Na3AgF3Br (Pm-3m) / DFT (LDA) / mean electronic relative permittivity: 2.750 / long-wavelength refractive index (mean over directions): 1.658 / birefringence (extraordinary less ordinary index): 0.000
tetragonal FrRb2TaO4 (I-42m) / MS1 / volume: 24.6 Å³/atom
rhombohedral LaScSbTe (R3m), on the lattice of LaYSbTe / r2SCAN+SOC / density of states within about 0.2 eV of the Fermi level: 0.541 states/eV per atom / mean Fermi velocity: 4.710 10⁵ m/s
monoclinic InGa2AlSb4 (C2/m) / DFT-HSE06 (remark: without LO-TO splitting) / top optical phonon: 224 cm-1